Task: estimate the r²SCAN+rVV10 result for LiGaSb₂ (Pca2₁).
Answer: shear elastic modulus 21 GPa and modulus of elasticity 53 GPa

Task: estimate the r2SCAN result for SrNdGaGeO₆ (P2₁).
Answer: V/N 11.3 Å³ per atom

Task: estimate the r2SCAN result for the (150) surface of WAlB (Cmcm).
Answer: surface energy σ 2.20 J m-2

Q: What does r²SCAN, from the optical spectrum give for Cs₂Au (I4/mmm)?
A: The plasma frequency of the conduction electrons is 2.14 eV.

Task: estimate the r²SCAN+rVV10 result for Ga₃AsS₃ (Cm).
Answer: V/N 21.4 Å³ per atom

Task: estimate the r²SCAN+U result for MgNiO2 (Fd-3m).
Answer: V/N 9.2 Å³ per atom

Q: What does r2SCAN give for the (1 1 1) surface plane of Ta₂MoFe (Fm3̄m)?
A: The surface energy σ is 3.07 J m-2.

Task: estimate the r²SCAN+U result for WMo₂O₆ (P4₂/mnm).
Answer: net magnetization 0.00 Bohr magnetons per atom

Task: estimate the r2SCAN result for Li₂LuScCO₂ (P2₁/m).
Answer: shear elastic modulus 99 GPa and modulus of elasticity 237 GPa

Q: What does r2SCAN give for the (101̄1) surface plane of BaGe₂ (P3̄m1)?
A: The work function φ is 3.01 eV.

Task: estimate the HSE06 result for Sc₁₁Nb₃O₂₄ (P1).
Answer: calculated smallest direct gap 4.84 eV

Q: What does HSE06 give for V3P5 (Cm)?
A: The calculated electronic band gap is 0.00 eV.